[DFT (PBE)] LuTe2 (space group P4/nmm), neutral Lu interstitial, 24-atom cell, Te-rich (remark: doubtful: it includes the strain energy of another functional's geometry): formation energy E_f = 6.1 eV
[SevenNet-0 (machine-learned potential)] Cs3RbF4 (space group Pm-3m), neutral F vacancy (next to 6 Cs), 32-atom cell, from the pure elements: formation energy E_f = 3.6 eV
[DFT (PBEsol)] SnCSi14 (space group P-42m), Va_Si× (site 3 of 5), 32-atom cell, from the pure elements: formation energy E_f = 2.8 eV
[DFT (r2SCAN)] Ge2SiC (space group P-4m2), Va_Ge×, 32-atom cell, from the pure elements: formation energy E_f = 1.8 eV
[DFT (r2SCAN)] HfTaCN (space group R3m), Va_N×, 28-atom cell, from the pure elements (remark: doubtful: it includes the strain energy of another functional's geometry): formation energy E_f = 2.7 eV
[PET-OMat-S (machine-learned potential)] ordered In0.5Ga0.5AlO3 (space group R3), Va_Al× (site 1 of 2), 40-atom cell, from the pure elements: formation energy E_f = 11.3 eV
[WC] HfTi3O8 (space group Pm), neutral O vacancy (site 6 of 8), 24-atom cell, from the pure elements (remark: doubtful: it includes the strain energy of another functional's geometry): formation energy E_f = 6.2 eV
[PW91] Ta6SnPb (space group Pm-3), Ta_Sn×, 32-atom cell, from the pure elements: formation energy E_f = -0.6 eV